crystal; case; method; remark; result
a-SiO2 with CH3 bonded to surface Si at 4.1 groups/nm²; "F atom (in C4F5; bonded to C; F-C 1.30 Å) of reacted hexafluorobutadiene (split into C5H3F5 (with CH3 from the slab, with no bond to the surface) and F (on Si)), at a coverage of 0.69/nm²"; HSE06 ΔSCF on r²SCAN+rVV10 geometries; "its lab check passed, but had no case like this; one small patch, and a learned potential made the glass; other products may be lower"; core-level F 1s binding energy (from the vacuum level of the adsorbate-free surface, calibrated to one measured line) 693.65 eV
surface-hydroxylated m-HfO2(-111) (2.3 OH_t and 2.3 OH_br per nm²); F atom (bonded to Cl, and to Hf of the surface) of intact adsorbed ClF3, at a coverage of 0.76/nm²; PBEsol ΔSCF on r²SCAN+rVV10 geometries; "its lab check passed, but had no case like this; partly dissociated, with a bond stretched by over 18%; at best metastable, as a reacted form is lower; less sure, as electrons probably drifted into a level that the hole pulls down"; core-level F 1s binding energy (from the vacuum level of the adsorbate-free surface, calibrated to one measured line) 690.78 eV
clean (100) surface of silicon with p(2×2) ordering of buckled dimers; "F atom (bonded to S; one of 4 alike) of intact adsorbed SF4, at a coverage of 0.85/nm²"; PBEsol ΔSCF on r²SCAN+rVV10 geometries; "its lab check passed, but had no case like this; at best metastable, as a reacted form is lower"; core-level F 1s binding energy (from the vacuum level of the adsorbate-free surface, calibrated to one measured line) 689.67 eV
non-crystalline Al2O3 carrying 7.2 fluorine atoms per nm² of surface; F atom (bonded to Al of the surface) of reacted SiF4 (split into F3Si (on Al, F and O) and F (on Al)), at a coverage of 0.90/nm²; HSE06 ΔSCF on r²SCAN+rVV10 geometries; "its lab check passed, but had no case like this; one small patch, and a learned potential made the glass; the surface is metastable, as it has a lower form; other products may be lower"; core-level F 1s binding energy (from the vacuum level of the adsorbate-free surface, calibrated to one measured line) 691.07 eV
Ru(0001) with one hcp-bound O atom per four top-layer Ru atoms (2×2 periodicity); "F atom (bonded to W, and to Ru of the surface; one of 2 alike) of intact adsorbed WF6, at a coverage of 0.99/nm²"; RPBE ΔSCF on r²SCAN+rVV10 geometries; "its lab check passed, but had no case like this; partly dissociated, with a bond stretched by over 18%; a bond of the surface opens"; core-level F 1s binding energy (from the Fermi level, calibrated to one measured line) 683.28 eV